Calculated properties

With r²SCAN, we obtain for BaAg<sub>3</sub> (Pmmn) a cell volume per atom of 27 A^3/atom.

Calculations on LiDyGe (P-62m) with r²SCAN (remark: metallic, and in good metals electrons carry most of the heat) yield a B/G of 1.24, a longitudinal wave speed c<sub>L</sub> of 4.51 km s⁻¹, a transverse sound velocity of 2.81 km s⁻¹, an average acoustic velocity of 3.09 km s⁻¹, a T<sub>D</sub> of 338 K and a minimum lattice thermal conductivity of 0.76 W/m-K.